Computed values

At the HSE level, Li2MgCdP2 [I-42d, tetragonal] shows a calculated E_g of 2.07 eV.
At the r2SCAN0 level, rock-salt CaO [Fm-3m] shows a calculated E_g of 6.43 eV. Measurements on it find a band gap of 6.9 eV (rocksalt).
At the HSE level, HgIn2S4 [Fd-3m] shows a calculated E_g of 1.50 eV. In experiments on it, the band gap is 2.0 eV (spinel, 300 K, direct, optical).
According to HSE, Na6CdCl8 [Fm-3m] has a calculated E_g of 5.60 eV.